We ran r2SCAN+rVV10 on Ba/Zr co-doped CaTiO3 perovskite (6 Ba replacing Ca and 6 Zr replacing Ti per 8 f.u.) (one quasi-random cell, stress-free, space group P1) (remark: not checked against measurements) and found that its average length of the bonds to calcium is 2.596 angstrom, its shortest Ca bond length is 2.441 angstrom, its CN_eff(Ca) is 7.3, its largest deviation of Ca from its ideal lattice site is 0.52 angstrom, its average length of the bonds to barium is 2.869 angstrom and its shortest Ba bond length is 2.662 angstrom.